- aluminum indium antimonide AlIn3Sb4 (space group P-43m, no. 215): DFT-PBEsol volume 33.2 Å³/atom
- Co2Pd, (110) film, about 7 Å thick ({100} on the underlying cubic axes), with Cu for the outermost Pd: DFT-PBEsol net magnetic moment μ 1.24 μB/atom
- Cs2GeCl6, (111) film, about 11 Å thick: DFT-HSE06 calculated E_gap 3.66 eV
- gallium oxide Ga2O3 (space group R3m, no. 160): DFT-PBEsol unit-cell edge length a 3.153 Å, unit-cell edge length c 17.91 Å, density 6.056 g cm⁻³, avg. NN distance rNN 1.946 Å, average bond length from Ga to its 5 closest atoms 1.979 Å; vs measured: Ga2O3 (corundum, R-3c): density = 6.44 g/cm³ (calculated from unit cell)
- NiPtMn2 intermetallic (space group I4/mmm, no. 139): DFT-PBE (remark: not the ground state) mean density of states in a window of roughly ±0.4 eV centred on EF 0.595 states/eV per atom, spin polarisation of the electronic states near the Fermi level -19.18 %, G_Hill 53.92 GPa, Young's modulus (Voigt–Reuss–Hill average) 144.6 GPa, ω_max(Γ) of the simulation cell 240.0 cm^-1, maximum site-projected spin moment 3.708 μB
- orthorhombic perovskite BaTiO3, neutral O vacancy (VO) (next to 2 Ti), 30-atom cell, from the pure elements: DFT-PBEsol ΔEf 5.56 eV
- indium gallium aluminum antimonide In2GaAlSb4 (space group P1, no. 1), Hg substituting for Ga (HgGa), 1 in 4: PBE+D3 (remark: doubtful: it includes the strain energy of another functional's geometry) energy of substitution 0.80 eV
- CsSnI2Br perovskite (space group P4/mmm): DFT (LDA) calculated E_gap 0.33 eV; vs measured: CsSnI2Br (phase not stated): optical gap = 1.37 eV (Tauc plot)